Simulation summary

Formula, Space group, Theory, Permittivity at 633 nm (ε1), Permittivity at 633 nm (ε2)
CuAg₂Au₆, C2/m, r2SCAN, -11, 3.6